First-principles data

When Mo(CO)6 adsorbed on a full inhibitor layer of bis(dimethylamino)dimethylsilane (bound by SiMe2(NMe2)2 → SiC4H12N* + C2H6N*; 1.1 per nm²), less one molecule per cell, on clean (100)-oriented TiN surface (1.78 nm² periodic slab model) is calculated with optB88-vdW//r2SCAN+rVV10 (remark: not checked against measurements; its electronic state is in doubt), the adsorption energy for molecular (undissociated) adsorption, negative if favourable is -1.55 eV.

We ran r2SCAN+rVV10 on HfCl4 adsorbed on a full inhibitor layer of aniline (bound by aniline → C6H6N* + ½ H2; 3.5 per nm²), less one molecule per cell, on W(110), with half a layer of O in threefold hollows (2×1) (1.70 nm² cell) (remark: not checked against measurements; the inhibitors move aside, over an unknown barrier) and found that its adsorption energy for molecular (undissociated) adsorption, negative if favourable is -0.90 eV.

We ran HSE06-D3(BJ)//r2SCAN+rVV10 on bis(N,N'-diisopropylacetamidinato)manganese adsorbed on a full inhibitor layer of (dimethylamino)trimethylsilane (bound by SiMe3(NMe2) + H* → SiC3H9* + C2H7N; 2.8 per nm²), less one molecule per cell, on amorphous SiO2 with 4.1 OH per 100 Å² of surface (1.45 nm² periodic slab model) (remark: not checked against measurements; crowded by its periodic images; one patch of a glass that a learned potential made; the slab has a lower form) and found that its adsorption energy for molecular (undissociated) adsorption, negative if favourable is -0.96 eV.

We ran rev-vdW-DF2//r2SCAN+rVV10 on bis(ethylcyclopentadienyl)ruthenium adsorbed on a full inhibitor layer of isopropanol (bound by iPrOH → C3H7O* + ½ H2; 3.4 per nm²), less one molecule per cell, on clean copper (111) surface (1.48 nm² periodic slab model) (remark: not checked against measurements) and found that its adsorption energy for molecular (undissociated) adsorption, negative if favourable is -0.83 eV.